Calculated properties

compound  case  method  remark  result
a-InGaZnO4 at a low density of 5.24 g/cm³  Ga atom (with a share of the trapped electrons; neighbours O at 1.84, 1.88 and 1.89 Å; nearest metal Zn at 2.56 Å; 1.67 Å from the defect) at an O vacancy holding one H (charge -1; as H on metal; the missing O was bonded to 1 Ga and 2 Zn; nearest metals Zn at 1.3 Å, Zn at 1.6 Å, Ga at 1.7 Å, In at 3.1 Å and Zn at 3.5 Å)  LAK on r²SCAN geometries  such values missed their lab check; a learned potential made the glass; metals trap two of the electrons, and in HSE06 such forms are almost never as stable as charge +1  nuclear quadrupole coupling constant C_Q of ⁷¹Ga -8.6 MHz; EFG asymmetry parameter η 0.50
Ga-doped anatase TiO2 (3 Ga substituting for Ti and 1 interstitial Ga per 12 formula units)  most stable configuration found, fully relaxed cell  r²SCAN+rVV10  this method missed its lab check; the rutile cell can't hold a distortion that may lower it; these methods wrongly put other TiO2 phases below rutile  energy relative to rutile 12.1 meV per formula unit
disordered RuO2 layer on Ru(0001), with 3.8 OH per nm² (a model of ruthenium's native oxide)  WF6 adsorbed, 1.57 nm² cell  optB88-vdW//r²SCAN+rVV10  not checked against measurements; includes a rearrangement of the surface; its electronic state is in doubt; one patch of a glass that a learned potential made  E_ads of the molecule (negative = bound) -1.01 eV
EtCpH adsorbed on Al/Ni-terminated NiAl(110)  EtCpH: 1-ethylcyclopentadiene  RPBE//rev-vdW-DF2  the same calculation in rev-vdW-DF2 missed its lab check  adsorption energy E_ads (negative = bound) 0.47 eV; formation energy w.r.t. CH4(g) + H2(g) 8.42 eV